compound  case  functional  result
second intermediate in the aqueous cleavage of the Sn-O bond of Sn(OH)3-OSn(OH)2CH3 (a cluster model of a tin-oxo resist) by HF2⁻  3 further explicit waters, etchant at 1 mol/L, a path on which the metal first binds the new group; at this point: with the bond whole and a new group other than water on the metal  ωB97M-V/SMD//B3LYP-D4  Sn-O Wiberg bond order (bond to the leaving group) 0.34; intrinsic atomic orbital charge on the central Sn 2.01 e; intrinsic atomic orbital charge on the leaving O -0.85 e
second transition state in the aqueous cleavage of the Sn-O bond of Sn(OH)3-OGa(OH)2(H2O) (a cluster model of an oxide of In, Ga, Zn or Sn, such as IGZO or ITO) by HF  3 further explicit waters, etchant at 1 mol/L, a path on which the metal first binds the new group; at this point: Sn-O breaks and H transfer  ωB97M-V/SMD//B3LYP-D4  Sn-O Wiberg bond order (bond to the leaving group) 0.03; intrinsic atomic orbital charge on the central Sn 2.01 e; intrinsic atomic orbital charge on the leaving O -0.92 e
first transition state in the aqueous cleavage of the Sn-O bond of Sn(OH)3-OSn(OH)2CH3 (a cluster model of a tin-oxo resist) by HF  3 further explicit waters, etchant at 1 mol/L, a path on which the metal first binds the new group; at this point: Sn-F forms and H transfer  ωB97M-V/SMD//B3LYP-D4  Sn-O Wiberg bond order (bond to the leaving group) 0.38; intrinsic atomic orbital charge on the central Sn 1.97 e; intrinsic atomic orbital charge on the leaving O -0.84 e; Sn-F Wiberg bond order (forming bond) 0.04
the first transition state in the aqueous cleavage of the Sn-O bond of Sn(OH)3-OSn(OH)3 (a cluster model of SnO2) by F⁻  4 further explicit waters, etchant at 1 mol/L, a path on which the metal first binds the new group; at this point: Sn-F forms  ωB97M-V/SMD//B3LYP-D4  Sn-O Wiberg bond order (bond to the leaving group) 0.39; intrinsic atomic orbital charge on the central Sn 1.96 e; intrinsic atomic orbital charge on the leaving O -0.85 e; Sn-F Wiberg bond order (forming bond) 0.06